First-principles data

Crystal, System, Functional, Remark, Result
amorphous indium gallium oxide with an atomic In:Ga ratio of 3:1, "O atom (bonded to 1 In and 2 Ga; 2.42 Å from the defect) at an O vacancy holding two H (charge 0; as two H on metals; the missing O was bonded to 1 In and 2 Ga; nearest metals Ga at 1.8 Å, In at 2.2 Å, Ga at 2.5 Å, Ga at 2.9 Å and Ga at 3.5 Å)", LAK on r²SCAN geometries, such values missed their lab check; a learned potential made the glass, quadrupole coupling C_Q of ¹⁷O 5.97 MHz
amorphous indium gallium oxide with an atomic In:Ga ratio of 1:5, "O atom (bonded to 1 In and 2 Ga; 2.30 Å from the defect) at an O vacancy holding two H (charge +2; as one H on metal and a hydroxyl; the missing O was bonded to 3 Ga; nearest metals Ga at 2.0 Å, Ga at 2.2 Å, Ga at 2.6 Å, Ga at 3.2 Å and Ga at 3.4 Å)", HSE06 on r²SCAN geometries, such values missed their lab check; a learned potential made the glass, quadrupole coupling C_Q of ¹⁷O 6.28 MHz
amorphous In-Ga-Zn oxide (In:Ga:Zn = 1:3:2), "O atom (bonded to 2 Ga and 2 Zn; 3.95 Å from the defect) at an O vacancy holding two H (charge 0; as two H on metals; the missing O was bonded to 1 In, 1 Ga and 2 Zn; nearest metals Zn at 1.7 Å, Ga at 1.9 Å, Zn at 2.3 Å, In at 2.4 Å and Zn at 3.5 Å)", LAK on r²SCAN geometries, such values missed their lab check; a learned potential made the glass, quadrupole coupling C_Q of ¹⁷O 1.25 MHz
a-In–Ga–Zn–O with cation ratio In:Ga:Zn = 1:1:2, "O atom (bonded to 2 In and 1 Zn; 3.58 Å from the defect) at an O vacancy holding one H (charge +1; as H on metal; the missing O was bonded to 1 Ga and 2 Zn; nearest metals Zn at 1.7 Å, Zn at 1.8 Å, Ga at 2.6 Å, Zn at 3.1 Å and Ga at 3.2 Å)", HSE06 on r²SCAN geometries, such values missed their lab check; a learned potential made the glass, quadrupole coupling C_Q of ¹⁷O 5.49 MHz
melt-quenched amorphous InGaZnO4 (quench rate 270 K/ps), "O atom (bonded to 1 Ga and 2 Zn; 2.48 Å from the defect) at interstitial H (charge +1; as a hydroxyl; nearest metals Ga at 2.4 Å, In at 2.6 Å, In at 2.8 Å, Zn at 2.9 Å and Ga at 3.1 Å)", HSE06 on r²SCAN geometries, such values missed their lab check; a learned potential made the glass, quadrupole coupling C_Q of ¹⁷O 4.82 MHz
a-In–Ga–Zn–O with cation ratio In:Ga:Zn = 4:1:1, "O atom (bonded to 3 In and 1 Zn; 2.49 Å from the defect) at an O vacancy holding one H (charge -1; as H on metal; the missing O was bonded to 1 In and 2 Ga; nearest metals Zn at 1.7 Å, In at 1.8 Å, In at 2.3 Å, In at 2.4 Å and Ga at 3.5 Å)", DFT-r2SCAN, "such values missed their lab check; a learned potential made the glass; metals trap two of the electrons, and in HSE06 such forms are almost never as stable as charge +1", quadrupole coupling C_Q of ¹⁷O 1.79 MHz; field-gradient asymmetry η 0.40
amorphous In-Zn oxide (In:Zn = 1:1), "O atom (bonded to 2 In and 2 Zn; 2.73 Å from the defect) at interstitial H (charge -1; as H on metal; nearest metals Zn at 1.7 Å, In at 1.8 Å, Zn at 2.7 Å, Zn at 2.8 Å and Zn at 2.8 Å)", LAK on r²SCAN geometries, such values missed their lab check; a learned potential made the glass; usually not the lowest form at this charge, quadrupole coupling C_Q of ¹⁷O 2.80 MHz
a-In–Ga–Zn–O with cation ratio In:Ga:Zn = 2:3:1, "O atom (bonded to 1 In, 1 Ga and 1 Zn; 3.05 Å from the defect) at an O vacancy (charge +2; the missing O was bonded to 2 In, 1 Ga and 1 Zn; nearest metals Ga at 1.7 Å, Zn at 2.1 Å, In at 2.4 Å, In at 2.5 Å and In at 3.5 Å)", DFT-r2SCAN, such values missed their lab check; a learned potential made the glass; includes a lasting rearrangement of the glass, quadrupole coupling C_Q of ¹⁷O 4.98 MHz; field-gradient asymmetry η 0.55
amorphous indium zinc oxide with an atomic In:Zn ratio of 2:1, "O atom (bonded to 4 In; 3.00 Å from the defect) at interstitial H (charge -1; as H on metal; nearest metals Zn at 1.7 Å, In at 1.8 Å, Zn at 3.0 Å, In at 3.2 Å and In at 3.3 Å)", HSE06 on r²SCAN geometries, such values missed their lab check; a learned potential made the glass; usually not the lowest form at this charge, quadrupole coupling C_Q of ¹⁷O -2.87 MHz
a-In–Ga–Zn–O with cation ratio In:Ga:Zn = 1:2:1, "O atom (bonded to 2 Ga and 1 Zn; to 1 In, 2 Ga and 1 Zn without the defect; 3.70 Å from the defect) at an O vacancy holding one H (charge -1; as H on metal; the missing O was bonded to 1 In, 1 Ga and 1 Zn; nearest metals In at 2.0 Å, Zn at 2.1 Å, Ga at 2.6 Å, Ga at 3.2 Å and Zn at 3.5 Å)", DFT-r2SCAN, "such values missed their lab check; a learned potential made the glass; metals trap two of the electrons, and in HSE06 such forms are almost never as stable as charge +1; includes a lasting rearrangement of the glass", quadrupole coupling C_Q of ¹⁷O 4.46 MHz; field-gradient asymmetry η 0.67
a-In–Ga–Zn–O with cation ratio In:Ga:Zn = 4:2:3, "O atom (bonded to 1 Ga and 2 Zn at 1.83 to 1.96 Å), defect-free quenched configuration #5", r²SCAN with semicore states, such values missed their lab check; a learned potential made the glass, quadrupole coupling C_Q of ¹⁷O 5.03 MHz
a-In–Ga–Zn–O with cation ratio In:Ga:Zn = 2:1:3, "O atom (bonded to 2 In and 2 Zn; 3.69 Å from the defect) at interstitial H (charge -1; as a hydroxyl; nearest metals Zn at 2.4 Å, Zn at 2.6 Å, In at 2.7 Å, In at 2.7 Å and Zn at 2.8 Å)", DFT-r2SCAN, "such values missed their lab check; a learned potential made the glass; it may ionize in a larger cell; metals trap two of the electrons, and in HSE06 such forms are almost never as stable as charge +1; includes a lasting rearrangement of the glass", quadrupole coupling C_Q of ¹⁷O 3.34 MHz; field-gradient asymmetry η 0.31